Formula	System	Method	Remark	Standard deviation of the formation energy over sites, charge state +1 [eV]	σ(E_form) over sites (q = -1, hydride only at q = -1) [eV]
H interstitial in low-density amorphous InGaZnO4 (5.53 g/cm³)	Fermi level at the conduction band edge, relative to ½H2	HSE06 hybrid DFT	a learned potential made the glass; not checked against measurements	0.25	0.31